Calculated properties

bare monoclinic HfO2(001), surface Hf atom (bonded to 5 O and H, and to C of the adsorbate; 0.8 Å below the adsorbate-free surface's top heavy atom) beside intact adsorbed AlEt3, coverage 0.95 per nm² / HSE06 ΔSCF on r2SCAN+rVV10 geometries (remark: its lab check passed, but had no case like this; the surface is metastable, as it has a lower form; at best metastable, as a reacted form is lower; less sure for a transition metal in a compound) / ΔBE(Hf 4f7/2) vs. the substrate peak: 0.10 eV